First-principles data

reaction Pt(CH3)2(CO)2(g) + HCOOH(g) → Pt(s) + CO2(g) + 2 CO(g) + 2 CH4(g) by RPBE//rev-vdW-DF2 (remark: this method missed its lab check, putting depositions too far uphill) => reaction energy without zero-point or thermal corrections -0.81 eV, free energy of reaction, ΔG_r, at 200 °C and a partial pressure of 1 bar for each gas -2.67 eV, free energy of reaction, ΔG_r, at 300 °C and a partial pressure of 1 bar for each gas -3.03 eV, free energy of reaction, ΔG_r, at 400 °C and a partial pressure of 1 bar for each gas -3.37 eV
aqueous cleavage of the Ge-Ge bond of GeH2-Ge on an edge of a ten-atom cage cut from germanium and capped with H, as on a (100) face (a cluster model of germanium) by water, 3 further explicit waters, in pure water, direct path with no adduct by ωB97M-V/C-PCM//B3LYP-D4 (remark: this method missed its lab check; in ωB97M-V/SMD it lies below a neighboring minimum, so is no barrier from that side) => free energy of the hydrogen-transfer transition state TS2 with respect to the isolated reactants at 25 °C 156.2 kJ mol⁻¹
the gas-phase protolysis Pt(CH3)2(cod) + (CH3)2NNH2 → Pt(CH3N(CH3)NH)(CH3)(cod) + CH4, cod: 1,5-cyclooctadiene by ωB97X-D3(BJ) => singlet TS entropy relative to isolated reactants (T = 298 K, p = 1 bar) -196.9 J/(mol K), ZPE(TS) − ΣZPE(isolated reactants) for the singlet path -8.6 kJ mol⁻¹
intermediate of the gas-phase addition Nb((CH3)3CN)(N(CH3)2)3 + BH3 → NbH(BH2NC(CH3)3)(N(CH3)2)3, singlet, with both the old and the new bonds by PBE0-D3(BJ)//ωB97X-D3(BJ) (remark: not checked against measurements) => ΔH(298 K) relative to separated reactants -173.4 kJ mol⁻¹